Simulation summary

At the optB88-vdW//r2SCAN+rVV10 level, an inhibitor layer of hexafluoroacetylacetone (enol) (bound by Hhfac + OH* → C5HO2F6* + H2O) on amorphous HfO2 with 6.7×10¹⁴ OH/cm² (1.19 nm² surface unit cell) (remark: r2SCAN+rVV10 missed its lab check on layers' densities and losses; one patch of a glass that a learned potential made) shows an areal density at saturation (limit: no sites left, or further molecules bound more than 0.8 eV less strongly than the first) of 2.5 molecules per nm².

According to r2SCAN+rVV10, the reaction [C5H4N]* + Ru(chd)(CO)3 → [C5H4N]Ru(chd)(CO)2* + CO (Ru(chd)(CO)3 = tricarbonyl(1,3-cyclohexadiene)ruthenium) at a full inhibitor layer of pyridine (bound by pyridine → C5H4N* + ½ H2; 4.7 per nm²), less one molecule per cell, on clean (111) facet of Cu (1.48 nm² surface unit cell) (remark: not checked against measurements; from a constrained structure, not a true saddle) has a transition-state energy relative to the separated reactants of 2.71 eV and an activation barrier from the adsorbed state of 3.38 eV.

According to optB88-vdW//r2SCAN+rVV10, the reaction HfCp(NMe2)3 → C11H22HfN3* + H* (by C-H scission, on the surface's metal atoms; HfCp(NMe2)3 = (cyclopentadienyl)tris(dimethylamido)hafnium) on (110)-oriented Mo with a (2×1) superstructure of O in threefold hollows (one O per two surface Mo atoms) (1.12 nm² surface unit cell) (remark: r2SCAN+rVV10 missed its lab check on barriers; a lower path may exist; other bonds change too) has a transition-state energy relative to the separated reactants of -1.03 eV.

At the transition-state theory on optB88-vdW//r2SCAN+rVV10 level, the reaction [C4H12NSi]* + Mo(MeCp)(CO)2(NO) → [C4H12NSi]Mo(MeCp)(CO)(NO)* + CO (Mo(MeCp)(CO)2(NO) = dicarbonyl(methylcyclopentadienyl)(nitrosyl)molybdenum) at a full inhibitor layer of bis(dimethylamino)dimethylsilane (bound by SiMe2(NMe2)2 + H* → SiC4H12N* + C2H7N; 2.1 per nm²), less one molecule per cell, on amorphous SiO2 with 4.1×10¹⁴ OH/cm² (supercell area 1.45 nm², p_gas = 10 Pa) (remark: not checked against measurements; an unconfirmed saddle; one patch of a glass that a learned potential made; the reference layer relaxed to a lower form; the slab has a lower form; with estimated vibrations) shows a log10(r_net / s⁻¹) per site at 150 °C, competing reactions neglected of -17.6, a log10(r_net / s⁻¹) per site at 250 °C, competing reactions neglected of -14.6 and a log10(r_net / s⁻¹) per site at 350 °C, competing reactions neglected of -12.6.

At the r2SCAN+rVV10 level, the reaction MoO2Cl2 → MoO2Cl* + Cl* on Ge(100) (2×1) reconstructed surface with every dimer atom capped by one H (1.28 nm² surface unit cell) shows a dTS(Mo–Ge) of the bond formed in the reaction of 2.83 Å, a dTS(Cl–Ge) of the bond formed in the reaction of 2.48 Å, a dTS(Mo–Cl) of the bond cleaved in the reaction of 2.56 Å and a lower bound on the imaginary frequency along the reaction coordinate at the transition state of 137 cm^-1.

At the ωB97M-V//r2SCAN+rVV10 level, the reaction Mo(CO)6 → Mo(CO)5* + CO at a full inhibitor layer of octylphosphonic acid (bound by OctPO3H2 → OctPO3H2*; 4.5 per nm²), less one molecule per cell, on amorphous Al2O3 with 7.2×10¹⁴ OH/cm² (1.11 nm² surface unit cell) (remark: not checked against measurements; a higher saddle may lie on the way; an unconfirmed saddle; one patch of a glass that a learned potential made; the reference layer relaxed to a lower form; the slab has a lower form) shows a transition-state energy relative to the separated reactants of 1.51 eV and an activation barrier from the adsorbed state of 2.20 eV.

At the rev-vdW-DF2//r2SCAN+rVV10 level, the reaction [C2H4S2]H* + Ru(EtCp)2 → [C2H4S2]Ru(EtCp)* + EtCpH (Ru(EtCp)2 = bis(ethylcyclopentadienyl)ruthenium) at a full inhibitor layer of 1,2-ethanedithiol (bound by ethanedithiol + NH2* → C2H5S2* + NH3; 3.4 per nm²), less one molecule per cell, on a-Si3N4 with 4.3 NH2/nm² and 4.3 NH/nm² (1.16 nm² surface unit cell) (remark: not checked against measurements; a lower path may exist; its edge-sharing tetrahedra may be unusually reactive; one patch of a glass that a learned potential made; the reference layer relaxed to a lower form; the slab has a lower form) shows a transition-state energy relative to the separated reactants of 0.85 eV and an activation barrier from the adsorbed state of 1.63 eV.

According to r2SCAN+rVV10, the reaction O-H* + MoO2Cl2 → O-MoO2Cl* + HCl at a full inhibitor layer of 3-hexyne (bound by hexyne + H* → C6H11*; 2.7 per nm²), less one molecule per cell, on amorphous WO3 slab with a surface OH density of 4.1 per nm², modeling the native oxide on tungsten (1.46 nm² surface unit cell) (remark: one patch of a glass that a learned potential made) has a q_Bader of the reacting H atom at the transition state of 0.52 e, a q_Bader of the reacting Mo atom at the transition state of 2.56 e and a q_Bader of the reacting Cl atom at the transition state of -0.55 e.